DFT results

An O atom (bonded to 1 In, 1 Ga and 1 Zn; 3.65 Å from the defect) at an O vacancy (charge +2; the missing O was bonded to 1 Ga and 3 Zn; nearest metals Zn at 2.1 Å, Zn at 2.3 Å, Ga at 2.9 Å, Zn at 2.9 Å and Zn at 3.4 Å) in amorphous In-Ga-Zn-O (In:Ga:Zn = 1:1:2) was studied in LAK on r2SCAN geometries (remark: such values missed their lab check; a learned potential made the glass), where its ¹⁷O quadrupolar coupling constant C_Q equals -4.54 MHz.
An O atom (bonded to 2 Ga and 1 Zn; 3.66 Å from the defect) at interstitial H (charge -1; as a hydroxyl; nearest metals Ga at 2.4 Å, Ga at 2.6 Å, Ga at 2.7 Å, Zn at 3.0 Å and Ga at 3.2 Å) in amorphous GaZnO_x (Ga/Zn = 5/1) was studied in LAK on r2SCAN geometries (remark: such values missed their lab check; a learned potential made the glass; metals trap two of the electrons; the sign means little, as η is near 1), where its ¹⁷O quadrupolar coupling constant C_Q equals -2.62 MHz.
Within DFT-r2SCAN, an O atom (bonded to 3 In; to 4 In without the defect; 2.45 Å from the defect) at interstitial H (charge +1; as a hydroxyl; nearest metals In at 2.6 Å, In at 2.6 Å, In at 2.6 Å, Ga at 2.7 Å and In at 2.8 Å) in amorphous In-Ga-Zn-O (In:Ga:Zn = 3:1:1) (remark: such values missed their lab check; a learned potential made the glass; includes a lasting rearrangement of the glass) is found to have a ¹⁷O quadrupolar coupling constant C_Q of 4.16 MHz and an EFG asymmetry parameter η of 0.35.
Within HSE06 on r2SCAN geometries, an O atom (bonded to 1 In, 1 Ga and 2 Zn; 2.56 Å from the defect) at an O vacancy holding one H (charge -1; as H on metal; the missing O was bonded to 2 In and 1 Ga; nearest metals Ga at 2.0 Å, In at 2.4 Å, In at 2.4 Å, Zn at 3.1 Å and Ga at 3.1 Å) in amorphous In-Ga-Zn oxide (In:Ga:Zn = 2:1:3) (remark: such values missed their lab check; a learned potential made the glass; it may ionize in a larger cell; metals trap two of the electrons, and in HSE06 such forms are almost never as stable as charge +1; includes a lasting rearrangement of the glass) is found to have a ¹⁷O quadrupolar coupling constant C_Q of -3.87 MHz.
An O atom (bonded to 3 In; 3.03 Å from the defect) at an O vacancy (charge 0; the missing O was bonded to 3 In; nearest metals In at 1.9 Å, In at 2.0 Å, In at 2.3 Å, In at 2.5 Å and In at 3.4 Å) in non-crystalline In₂O₃ was studied in DFT-r2SCAN (remark: such values missed their lab check; a learned potential made the glass; it may ionize in a larger cell; includes a lasting rearrangement of the glass), where its ¹⁷O quadrupolar coupling constant C_Q equals 4.00 MHz and its EFG asymmetry parameter η equals 0.23.
An O atom (bonded to 2 In and 1 Ga at 1.91 to 2.17 Å) in amorphous In-Ga-Zn-O (In:Ga:Zn = 4:1:1) (pristine, quenched model 5) was studied in LAK on r2SCAN geometries (remark: such values missed their lab check; a learned potential made the glass), where its ¹⁷O quadrupolar coupling constant C_Q equals 2.96 MHz.
Within LAK on r2SCAN geometries, an O atom (bonded to 3 In and 1 Ga; 2.39 Å from the defect) at an O vacancy (charge +2; the missing O was bonded to 2 In and 2 Ga; nearest metals Ga at 2.2 Å, Ga at 2.3 Å, In at 2.3 Å, In at 2.4 Å and Ga at 3.6 Å) in amorphous In-Ga oxide (In:Ga = 3:1) (remark: such values missed their lab check; a learned potential made the glass) is found to have a ¹⁷O quadrupolar coupling constant C_Q of 3.98 MHz.
An O atom (bonded to 1 Ga and 2 Zn; 2.96 Å from the defect) at an O vacancy with one H 2.2 Å away (charge -1; as H on metal; the missing O was bonded to 1 Ga and 3 Zn; the metals nearest to the vacant site are Zn at 1.5 Å, Zn at 1.9 Å, Zn at 2.1 Å, Ga at 2.3 Å and Ga at 3.4 Å) in amorphous GaZnO_x (Ga/Zn = 1/1) was studied in HSE06 on r2SCAN geometries (remark: such values missed their lab check; a learned potential made the glass; the structure isn't a minimum in HSE06; metals trap two of the electrons), where its ¹⁷O quadrupolar coupling constant C_Q equals 5.03 MHz.
Within DFT-r2SCAN, an O atom (bonded to 1 In, 1 Ga and 1 Zn; 2.58 Å from the defect) at interstitial H (charge -1; as a hydroxyl; nearest metals Ga at 2.3 Å, Zn at 2.4 Å, Zn at 2.5 Å, Zn at 2.6 Å and In at 2.6 Å) in a-InGaZnO₄ cooled at a rate of 3 × 10¹² K/s (remark: such values missed their lab check; a learned potential made the glass; it may ionize in a larger cell; metals trap two of the electrons, and in HSE06 such forms are almost never as stable as charge +1) is found to have a ¹⁷O quadrupolar coupling constant C_Q of 5.17 MHz and an EFG asymmetry parameter η of 0.15.
Within HSE06 on r2SCAN geometries, an O atom (bonded to 4 In; 2.98 Å from the defect) at an O vacancy holding one H (charge +1; as H on metal; the missing O was bonded to 2 In and 2 Ga; nearest metals Ga at 1.9 Å, In at 2.1 Å, In at 2.3 Å, Ga at 2.5 Å and Ga at 3.7 Å) in amorphous In-Ga oxide (In:Ga = 1:2) (remark: such values missed their lab check; a learned potential made the glass; the structure isn't a minimum in HSE06) is found to have a ¹⁷O quadrupolar coupling constant C_Q of -3.10 MHz.
An O atom (bonded to 1 In and 3 Zn; 3.31 Å from the defect) at an O vacancy holding one H (charge +1; as H on metal; the missing O was bonded to 1 In and 3 Zn; nearest metals Zn at 1.8 Å, In at 2.1 Å, Zn at 2.5 Å, Zn at 2.6 Å and Zn at 2.9 Å) in amorphous InZnO_x (In/Zn = 1/3) was studied in DFT-r2SCAN (remark: such values missed their lab check; a learned potential made the glass), where its ¹⁷O quadrupolar coupling constant C_Q equals -0.88 MHz and its EFG asymmetry parameter η equals 0.52.
Within LAK on r2SCAN geometries, an O atom (bonded to 2 Ga and 1 Zn; 2.82 Å from the defect) at interstitial H (charge -1; as H on metal; nearest metals Ga at 1.8 Å, Zn at 1.8 Å, Zn at 2.8 Å, In at 2.9 Å and Ga at 3.1 Å) in amorphous In-Ga-Zn oxide (In:Ga:Zn = 1:3:2) (remark: such values missed their lab check; a learned potential made the glass; usually not the lowest form at this charge) is found to have a ¹⁷O quadrupolar coupling constant C_Q of 4.11 MHz.
An O atom (bonded to 4 Zn; 3.00 Å from the defect) at interstitial H (charge +1; as a hydroxyl; nearest metals Zn at 2.2 Å, Ga at 2.5 Å, Zn at 2.5 Å, Zn at 2.9 Å and Ga at 3.0 Å) in amorphous Ga-Zn oxide (Ga:Zn = 1:2) was studied in HSE06 on r2SCAN geometries (remark: such values missed their lab check; a learned potential made the glass), where its ¹⁷O quadrupolar coupling constant C_Q equals -2.10 MHz.
An O atom (bonded to 3 In and 1 Ga; 2.42 Å from the defect) at an O vacancy (charge 0; the missing O was bonded to 1 In and 2 Ga; nearest metals In at 1.5 Å, Ga at 1.8 Å, Ga at 2.5 Å, Ga at 3.0 Å and Ga at 3.6 Å) in amorphous In-Ga oxide (In:Ga = 1:1) was studied in DFT-r2SCAN (remark: such values missed their lab check; a learned potential made the glass), where its ¹⁷O quadrupolar coupling constant C_Q equals 1.90 MHz and its EFG asymmetry parameter η equals 0.80.
Within r2SCAN with semicore states, an O atom (bonded to 3 In and 1 Zn at 1.97 to 2.21 Å) in amorphous In-Ga-Zn-O (In:Ga:Zn = 5:1:6) (pristine, quenched model 7) (remark: such values missed their lab check; a learned potential made the glass; the sign means little, as η is near 1) is found to have a ¹⁷O quadrupolar coupling constant C_Q of -1.67 MHz.
An O atom (bonded to 1 Ga and 2 Zn; 3.83 Å from the defect) at interstitial H (charge +1; as a hydroxyl; nearest metals Ga at 2.4 Å, Ga at 2.4 Å, Zn at 2.4 Å, Ga at 2.8 Å and Zn at 3.1 Å) in amorphous In-Ga-Zn oxide (In:Ga:Zn = 1:4:1) was studied in HSE06 on r2SCAN geometries (remark: such values missed their lab check; a learned potential made the glass; the sign means little, as η is near 1), where its ¹⁷O quadrupolar coupling constant C_Q equals 3.37 MHz.
Within LAK on r2SCAN geometries, an O atom (bonded to 2 In and 1 Zn; 2.79 Å from the defect) at an O vacancy holding one H (charge -1; as H on metal; the missing O was bonded to 1 In, 1 Ga and 1 Zn; nearest metals Ga at 1.5 Å, In at 1.9 Å, Zn at 2.4 Å, Ga at 3.4 Å and Ga at 3.6 Å) in amorphous In-Ga-Zn-O (In:Ga:Zn = 2:1:1) (remark: such values missed their lab check; a learned potential made the glass; it may ionize in a larger cell; metals trap two of the electrons, and in HSE06 such forms are almost never as stable as charge +1) is found to have a ¹⁷O quadrupolar coupling constant C_Q of -3.65 MHz.
Within r2SCAN with semicore states, an O atom (bonded to 2 In and 1 Ga at 1.83 to 2.22 Å) in amorphous In-Ga-Zn-O (In:Ga:Zn = 3:2:1) (pristine, quenched model 6) (remark: such values missed their lab check; a learned potential made the glass) is found to have a ¹⁷O quadrupolar coupling constant C_Q of 5.12 MHz.
Within DFT-r2SCAN, an O atom (bonded to 3 In and 1 Ga; 2.74 Å from the defect) at an O vacancy (charge 0; the missing O was bonded to 2 In and 2 Ga; nearest metals Ga at 1.7 Å, In at 1.9 Å, Ga at 2.6 Å, In at 2.7 Å and Ga at 3.6 Å) in amorphous In-Ga-Zn oxide (In:Ga:Zn = 2:3:1) (remark: such values missed their lab check; a learned potential made the glass) is found to have a ¹⁷O quadrupolar coupling constant C_Q of -1.35 MHz and an EFG asymmetry parameter η of 0.43.
Within HSE06 on r2SCAN geometries, an O atom (bonded to 1 In and 3 Zn; 3.00 Å from the defect) at an O vacancy holding one H (charge +1; as H on metal; the missing O was bonded to 4 Zn; nearest metals Zn at 1.9 Å, Zn at 1.9 Å, Zn at 2.0 Å, Zn at 2.5 Å and Zn at 3.5 Å) in amorphous InZnO_x (In/Zn = 1/2) (remark: such values missed their lab check; a learned potential made the glass; the sign means little, as η is near 1) is found to have a ¹⁷O quadrupolar coupling constant C_Q of -1.18 MHz.
An O atom (bonded to 2 In and 2 Zn; 3.14 Å from the defect) at an O vacancy (charge 0; the missing O was bonded to 2 In and 2 Zn; nearest metals In at 1.5 Å, Zn at 2.0 Å, In at 2.5 Å, Zn at 2.5 Å and Zn at 3.3 Å) in amorphous In-Zn oxide (In:Zn = 1:5) was studied in LAK on r2SCAN geometries (remark: such values missed their lab check; a learned potential made the glass; includes a lasting rearrangement of the glass; the sign means little, as η is near 1), where its ¹⁷O quadrupolar coupling constant C_Q equals -1.78 MHz.
An O atom (bonded to 2 In and 2 Zn at 2.01 to 2.23 Å) in amorphous In-Ga-Zn-O (In:Ga:Zn = 5:1:3) (pristine, quenched model 5) was studied in LAK on r2SCAN geometries (remark: such values missed their lab check; a learned potential made the glass), where its ¹⁷O quadrupolar coupling constant C_Q equals 2.72 MHz.
An O atom (bonded to 3 In and 1 Zn; 2.83 Å from the defect) at interstitial H (charge -1; as H on metal; nearest metals Zn at 1.6 Å, Zn at 2.4 Å, In at 2.7 Å, In at 3.3 Å and In at 3.4 Å) in amorphous InZnO_x (In/Zn = 2/1) was studied in DFT-r2SCAN (remark: such values missed their lab check; a learned potential made the glass; usually not the lowest form at this charge), where its ¹⁷O quadrupolar coupling constant C_Q equals 3.47 MHz and its EFG asymmetry parameter η equals 0.37.
An O atom (bonded to 2 Ga and 2 Zn; 3.75 Å from the defect) at interstitial H (charge -1; as a hydroxyl; nearest metals Ga at 2.5 Å, Ga at 2.7 Å, Ga at 3.1 Å, Ga at 3.3 Å and Ga at 3.3 Å) in amorphous GaZnO_x (Ga/Zn = 2/1) was studied in DFT-r2SCAN (remark: such values missed their lab check; a learned potential made the glass; metals trap two of the electrons; includes a lasting rearrangement of the glass), where its ¹⁷O quadrupolar coupling constant C_Q equals -3.15 MHz and its EFG asymmetry parameter η equals 0.81.
Within LAK on r2SCAN geometries, an O atom (bonded to 4 Zn; 2.73 Å from the defect) at an O vacancy (charge +2; the missing O was bonded to 1 Ga and 3 Zn; nearest metals Zn at 1.7 Å, Ga at 2.3 Å, Ga at 2.6 Å, Zn at 2.8 Å and Zn at 2.8 Å) in amorphous In-Ga-Zn-O (In:Ga:Zn = 1:3:6) (remark: such values missed their lab check; a learned potential made the glass; includes a lasting rearrangement of the glass) is found to have a ¹⁷O quadrupolar coupling constant C_Q of -1.51 MHz.
Within LAK on r2SCAN geometries, an O atom (bonded to 2 In and 1 Ga at 1.79 to 2.25 Å) in amorphous In-Ga-Zn-O (In:Ga:Zn = 1:2:1) (pristine, quenched model 5) (remark: such values missed their lab check; a learned potential made the glass) is found to have a ¹⁷O quadrupolar coupling constant C_Q of 4.37 MHz.
Within DFT-r2SCAN, an O atom (neighbours Ga at 1.83 Å (which has 4 O), Ga at 1.85 Å (4 O); 3.94 Å from the defect) at an O vacancy holding one H (charge -1; as H on metal; the missing O was bonded to 3 Ga; nearest metals Ga at 1.4 Å, Ga at 1.7 Å, Ga at 2.1 Å, Ga at 3.1 Å and Ga at 3.5 Å) in non-crystalline Ga₂O₃ (remark: such values missed their lab check; a learned potential made the glass; metals trap two of the electrons) is found to have a ¹⁷O quadrupolar coupling constant C_Q of 4.61 MHz and an EFG asymmetry parameter η of 0.62.
An O atom (bonded to 4 In; 3.87 Å from the defect) at interstitial H (charge -1; as H on metal; nearest metals In at 1.7 Å, In at 2.0 Å, In at 3.1 Å, In at 3.5 Å and Ga at 3.7 Å) in amorphous In-Ga-Zn-O (In:Ga:Zn = 10:1:1) was studied in HSE06 on r2SCAN geometries (remark: such values missed their lab check; a learned potential made the glass; usually not the lowest form at this charge), where its ¹⁷O quadrupolar coupling constant C_Q equals 3.93 MHz.
An O atom (bonded to 4 Zn; to 5 Zn without the defect; 3.57 Å from the defect) at an O vacancy holding two H (charge 0; as two H on metals; the missing O was bonded to 1 Ga and 3 Zn; nearest metals Ga at 1.6 Å, Zn at 2.1 Å, Zn at 2.2 Å, Zn at 3.0 Å and Zn at 3.5 Å) in amorphous Ga-Zn oxide (Ga:Zn = 1:5) was studied in HSE06 on r2SCAN geometries (remark: such values missed their lab check; a learned potential made the glass; includes a lasting rearrangement of the glass), where its ¹⁷O quadrupolar coupling constant C_Q equals -3.10 MHz.
Within HSE06 on r2SCAN geometries, an O atom (bonded to 4 In; 3.13 Å from the defect) at interstitial H (charge -1; as a hydroxyl; nearest metals Ga at 2.6 Å, In at 2.7 Å, In at 2.7 Å, In at 2.8 Å and Ga at 3.0 Å) in amorphous InGaO_x (In/Ga = 2/1) (remark: such values missed their lab check; a learned potential made the glass; it may ionize in a larger cell; metals trap two of the electrons, and in HSE06 such forms are almost never as stable as charge +1) is found to have a ¹⁷O quadrupolar coupling constant C_Q of 3.12 MHz.